Simulation summary

According to DFT (PBEsol), random substitution of ruthenium by iodine in hexagonal Ru (space group P63/mmc, #194) (c = 6.2/100 per lattice site) has a shortest distance from I to the nearest I of 3.06 Å, a shortest distance from I to the nearest Ru of 2.54 Å and a shortest distance from Ru to the nearest Ru of 2.53 Å.